DFT results

compound; case; theory; remark; mean length of the stretching bonds [Å]
amorphous SiO2 with 4.1 OH per nm²; band of the symmetric Si-Cl stretch of Cl bonded to Si (one mode per cell) at the reacting site before the step O-SiHCl2* + H2O → O-SiHCl(OH)* + HCl (earlier: SiHCl3 binds at O-H and loses Cl as HCl), 1.5 nm² cell; rev-vdW-DF2; one small patch, and a learned potential made the glass; 2.067